Computed values

We ran GFN1-xTB (tight binding) on In4Al4P6SbAs (Cm) (remark: doubtful: it includes the strain energy of another functional's geometry) and found that its In2Al2P3Sb–In2Al2P3As mixing energy (R3m endmembers as reference) is -4.728 meV per atom.